Computed values

Within DFT-r2SCAN, diffusion of the substitutional P–V_Ni complex along the [1-10]-axis Σ3 (111) symmetric tilt grain boundary of NiAl (CsCl type) (remark: not checked against measurements; a path might leave an antisite behind; a lower path may exist) is found to have a [1-10] migration barrier of 2.01 eV, a [11-2] migration barrier of 2.01 eV, an excess migration barrier over bulk for the easiest direction of 0.02 eV and a migration barrier in the easiest direction minus the bulk's, plus the segregation energy of -1.56 eV.
Na migration by the vacancy mechanism in Ti2N (space group P42/mnm) (on Ti's site, paired with a vacancy of Ti) was studied in optB86b-vdW on r2SCAN geometries (remark: not checked against measurements; activation energies built on it missed their lab check), where its migration barrier E_m (∥ [001]) equals 2.24 eV, its E_m (3D), upper bound equals 2.50 eV and its highest transition-state energy among the impurity hops, referenced to the ground-state impurity–vacancy complex equals 0.81 eV.
Within DFT-HSE06, diffusion of interstitial vanadium in cassiterite (SnO2) (path: the lowest for long-range travel along one line, charge +4) (remark: not checked against measurements) is found to have a migration energy ΔE_m of 0.60 eV and a migration volume ΔV_m = ∂E_m/∂P of 3.4 Å³.
Within DFT-HSE06, diffusion of interstitial Be in zinc-blende GaAs (path: the lowest for long-range travel, charge +2) is found to have a migration energy ΔE_m of 0.75 eV.
Within PBEsol on r2SCAN geometries, Sn diffusion via vacancies in ZrSi2 (space group Cmcm) (on Si's site, paired with a Si vacancy, axes c < a < b) (remark: not checked against measurements; activation energies built on it missed their lab check) is found to have an in-plane migration barrier, (010) plane of 0.92 eV, an E_m (3D), upper bound of 2.35 eV and a highest transition-state energy among the impurity hops, referenced to the ground-state impurity–vacancy complex of 0.51 eV.
Within RPBE, diffusion of V_Ta along the (10-12) twin interface in TaN (WC type) (remark: not checked against measurements; the defect probably lies lower away from the boundary) is found to have a [1-210] migration barrier of 2.33 eV, a [10-1-1] migration barrier of 2.99 eV, an excess migration barrier over bulk for the easiest direction of 0.62 eV and a migration barrier in the easiest direction minus the bulk's, plus the segregation energy of 0.16 eV.
Within DFT-HSE06, diffusion of interstitial Si in zinc-blende AlAs (space group F-43m) (path: the lowest for long-range travel, charge +2) (remark: not checked against measurements) is found to have a migration energy ΔE_m of 1.39 eV, a migration volume ΔV_m = ∂E_m/∂P of 7.6 Å³, a ∂E_m/∂ε_biax in the (001) plane, tensile strain positive of -37 meV/%, a smallest signed change in migration barrier per unit tensile strain over all orientations, uniaxial stress along [110] of -29 meV/% and a (∂E_m/∂ε)_max over orientations, uniaxial stress along [110], tension positive of -8 meV/%.
Within RPBE, diffusion of the pair of substitutional In and a vacancy on Al sites along the Σ3 (112)[1-10] symmetric tilt grain boundary in L12 Al3Sc (remark: not checked against measurements) is found to have a [1-10] migration barrier of 1.09 eV, a [11-1] migration barrier of 1.12 eV, an excess migration barrier over bulk for the easiest direction of 0.10 eV and a migration barrier in the easiest direction minus the bulk's, plus the segregation energy of -0.26 eV.
Diffusion of interstitial In in RuSi (space group Pm-3m) was studied in RPBE on r2SCAN geometries (remark: not checked against measurements), where its E_m (3D) equals 3.09 eV and its highest saddle-point energy along the In diffusion path relative to bulk In equals 10.72 eV.
Within DFT-HSE06, diffusion of interstitial Cu in wurtzite BeO (space group P6_3mc) (path: the lowest for long-range travel within one plane, charge 0) (remark: not checked against measurements) is found to have a migration energy ΔE_m of 0.80 eV.
Y migration by the vacancy mechanism in NiSi2 (space group Fm-3m) (on Ni's site, paired with a vacancy of Ni) was studied in DFT-r2SCAN (remark: not checked against measurements; activation energies built on it missed their lab check), where its E_m (3D) equals 3.61 eV and its highest transition-state energy among the impurity hops, referenced to the ground-state impurity–vacancy complex equals 3.61 eV.
Within RPBE on r2SCAN geometries, Al migration by the vacancy mechanism in Al (space group Fm-3m) (self-diffusion) (remark: not checked against measurements) is found to have an E_m (3D) of 0.61 eV.
Sb migration by the vacancy mechanism in TiSi (space group Pnma) (on Si's site, paired with a vacancy of Si, axes b < c < a) was studied in DFT-r2SCAN (remark: not checked against measurements; activation energies built on it missed their lab check), where its migration barrier E_m (∥ [010]) equals 3.94 eV, its E_m (3D), upper bound equals 4.21 eV and its highest transition-state energy among the impurity hops, referenced to the ground-state impurity–vacancy complex equals 0.53 eV.
Cu migration by the vacancy mechanism in NbSi2 (space group P6222) (on Nb's site, paired with a vacancy of Nb) was studied in DFT-r2SCAN (remark: not checked against measurements; an upper bound; activation energies built on it missed their lab check), where its E_m (3D) equals 4.49 eV and its highest transition-state energy among the impurity hops, referenced to the ground-state impurity–vacancy complex equals 3.85 eV.
diffusion of the substitutional Si–V_Al complex along the [1-10]-axis Σ3 (112) symmetric tilt grain boundary of RhAl (CsCl type) was studied in RPBE (remark: not checked against measurements), where its [1-10] migration barrier equals 1.67 eV, its [11-1] migration barrier equals 2.13 eV, its excess migration barrier over bulk for the easiest direction equals -0.40 eV and its migration barrier in the easiest direction minus the bulk's, plus the segregation energy equals -0.37 eV.
Within DFT-PBEsol, V_Y-mediated La_Y diffusion in cubic Y2O3 (space group Ia-3) (path: the lowest for long-range travel, charge -3) (remark: not checked against measurements) is found to have a migration energy ΔE_m of 2.69 eV.
Within DFT-r2SCAN, diffusion of interstitial In in Ni3Si (space group Pm-3m) (remark: not checked against measurements; a lower, disordered structure isn't counted) is found to have an E_m (3D) of 2.11 eV and a highest saddle-point energy along the In diffusion path relative to bulk In of 7.31 eV.
Diffusion of interstitial Pd in cubic GaP (path: the lowest for long-range travel, charge 0) was studied in DFT-r2SCAN (remark: not checked against measurements), where its migration energy ΔE_m equals 0.40 eV, its migration volume ΔV_m = ∂E_m/∂P equals 2.9 Å³, its biaxial strain sensitivity of the activation energy for migration, (001) plane, tension positive, signed minimum over orientations equals -20 meV/%, its maximum ∂E_m/∂ε_biax over orientations, (001) plane, tensile strain positive equals -14 meV/%, its smallest signed change in migration barrier per unit tensile strain over all orientations, uniaxial stress along [110] equals -23 meV/% and its (∂E_m/∂ε)_max over orientations, uniaxial stress along [110], tension positive equals 9 meV/%.
diffusion of the Cu vacancy along the coincidence interface of Al-terminated θ-CuAl2(001) with N-terminated WC-type TaN(0001) (domain-matched at 3:15 surface unit cells, 15° twist, TaN carrying strains of 0.1% and -3.7%) was studied in DFT-r2SCAN (remark: this method missed its lab check; an idealized interface; may depend on the cell's width), where its [010] migration barrier equals 1.02 eV, its [-100] migration barrier equals 1.02 eV, its excess migration barrier over bulk for the easiest direction equals 0.18 eV and its migration barrier in the easiest direction minus the bulk's, plus the segregation energy equals -0.61 eV.
Within optB86b-vdW on r2SCAN geometries, Cr migration by the vacancy mechanism in HfC (space group Fm-3m) (on Hf's site, paired with a vacancy of Hf) (remark: not checked against measurements; a lower path may be missing; activation energies built on it missed their lab check) is found to have an E_m (3D) of 4.90 eV and a highest transition-state energy among the impurity hops, referenced to the ground-state impurity–vacancy complex of 4.71 eV.
Diffusion of interstitial Li in Ta (space group Im-3m) was studied in PBEsol on r2SCAN geometries (remark: not checked against measurements; too small to resolve in some methods; activation energies built on it missed their lab check), where its E_m (3D) equals -0.01 eV.
Within optB86b-vdW on r2SCAN geometries, Nb migration by the vacancy mechanism in Ru2Al3 (space group I4/mmm) (on Al's site, paired with a vacancy of Al) (remark: not checked against measurements; a lower, disordered structure isn't counted; an upper bound; activation energies built on it missed their lab check) is found to have an in-plane migration barrier, (001) plane of 1.16 eV, an E_m (3D), upper bound of 3.70 eV and a highest transition-state energy among the impurity hops, referenced to the ground-state impurity–vacancy complex of 1.07 eV.
Li diffusion via vacancies in AuAl2 (space group Fm-3m) (replacing aluminum, with an aluminum-site vacancy as its partner) was studied in RPBE on r2SCAN geometries (remark: not checked against measurements; activation energies built on it missed their lab check), where its E_m (3D) equals 0.99 eV and its highest transition-state energy among the impurity hops, referenced to the ground-state impurity–vacancy complex equals 0.55 eV.
Y diffusion via vacancies in Hf (space group P6_3/mmc) (replacing hafnium, with a hafnium-site vacancy as its partner) was studied in optB86b-vdW on r2SCAN geometries (remark: not checked against measurements), where its E_m (3D) equals 0.98 eV, its highest transition-state energy among the impurity hops, referenced to the ground-state impurity–vacancy complex equals 0.43 eV and its E_b(solute–vacancy), with E_b > 0 for attraction equals 0.17 eV.